Simulation summary

Crystal, Symmetry, Functional, Formation energy [eV per atom]
YFe₅, I4mm, DFT-r2SCAN, 0.07
Ni₂Pd₄Te, P4/mmm, DFT-r2SCAN, -0.08
Ag₄PtSe₃, P-3, r²SCAN+rVV10, -0.17
TaPtTe₃, P3, r²SCAN+rVV10, -0.38
AlHf₂O₃, Amm2, DFT-r2SCAN, -2.88
CrVO₄, P2/c, r²SCAN+U, -2.32
CuSi3, Imma, DFT-r2SCAN, 0.05
CuCoSe₂, R3m, r²SCAN+rVV10, -0.22
SrBeScBO₅, Cm, DFT-r2SCAN, -3.10
TaVSbTe₆, P-3, r²SCAN+rVV10, -0.29
Sr₃LaTa₃Nb₆Te₃O₃₆, P-3m1, DFT-r2SCAN, -2.54
K₂[B(OH)₃](C₄H₂O₄), P2₁2₁2₁, DFT-r2SCAN, -1.28
CsCr₂OsO₆, Cmcm, r²SCAN+U, -1.94
BaZrO2, I4/mmm, DFT-r2SCAN, -2.85
Cr₂NbN₂, P-3, r²SCAN+rVV10, -0.63
SnSF₂, P4/nmm, DFT-r2SCAN, -1.80